Computed values

DFT (PBEsol) predicts that the band of the antisymmetric Si-C stretch of CH3 bonded to Si (mixed with the rock of CH3 bonded to Si; motion of the slab's own bonds; one mode per cell) at the reacting site before the step O-H* + HfCl4 → O-HfCl3* + HCl on α-cristobalite SiO2(101) with 2.4 OSiMe3 and 2.4 OH per nm² (1.6 nm² cell) (remark: not checked against measurements; one of several forms of this termination; less sure, as it couples to atoms that were held; rough, from few k-points) has an infrared intensity per cell, sum of the two in-plane polarizations of 150 km/mol.